Simulation summary

| Compound | Space group | Functional | Result |
|---|---|---|---|
| ZnBeTe2 | P-4m2 | HSE | computed least direct gap 2.81 eV; computed band gap with spin-orbit coupling 2.24 eV |
| Bi6SbO12 | R-3, no. 148 | r²SCAN | bulk modulus 89 GPa |
| Ag2ZrTeO6 | C2/m, no. 12 | HSE | computed band gap 3.38 eV |
| cubic sodium tungstate | - | HSE | computed least direct gap 6.76 eV; computed band gap with spin-orbit coupling 6.75 eV |